First-principles data

LiNbO3-type manganese(II) titanate; r2SCAN+U; density 4.65 g/cc [expt.: density 4.68 g/cm³ (LiNbO3 structure (MnTiO3-II))]
Rb3N2Br9 (P4/mmm); r2SCAN; density 2.82 g/cc; E_hull (compound itself excluded from the hull) 63 meV atom⁻¹; cohesive energy 2.55 eV per atom
Rh2SrSi2 (I4/mmm); r2SCAN; density 6.46 g/cc; cohesive energy 5.39 eV per atom; density of states at the Fermi level 0.26 per eV per atom
Gd2FeI2 (R-3m); r2SCAN+rVV10; density 6.64 g/cc; E_hull (compound itself excluded from the hull) 197 meV atom⁻¹; cohesive energy 4.00 eV per atom; density of states at the Fermi level 0.16 per eV per atom
Pd2LaAs2 (P4/mmm); r2SCAN; density 8.39 g/cc; E_hull (compound itself excluded from the hull) 69 meV atom⁻¹; cohesive energy 4.52 eV per atom; density of states at the Fermi level 0.32 per eV per atom
MnZnO3 (R-3); r2SCAN+U; density 5.72 g/cc
AgAuF4 (silver tetrafluoroaurate) (P4/mbm); rev-vdW-DF2; density 6.99 g/cc; E_hull (compound itself excluded from the hull) 13 meV atom⁻¹
Be3Cu2S4 (C2); r2SCAN; density 3.55 g/cc; cohesive energy 4.22 eV per atom
SnCs2Sb2S6 (P-3); r2SCAN+rVV10; density 4.12 g/cc; E_hull (compound itself excluded from the hull) -9 meV atom⁻¹; cohesive energy 3.45 eV per atom
Zr6Sc7B16 (R-3m); r2SCAN; density 4.69 g/cc; E_hull (compound itself excluded from the hull) 10 meV atom⁻¹; cohesive energy 6.41 eV per atom; density of states at the Fermi level 0.31 per eV per atom
Ga4PdSc (Cmcm); r2SCAN; density 6.99 g/cc; E_hull (compound itself excluded from the hull) 38 meV atom⁻¹; cohesive energy 3.77 eV per atom; density of states at the Fermi level 0.25 per eV per atom
TaTlB2O6 (Pmn21); r2SCAN; density 6.01 g/cc; E_hull (compound itself excluded from the hull) 1 meV atom⁻¹; cohesive energy 6.50 eV per atom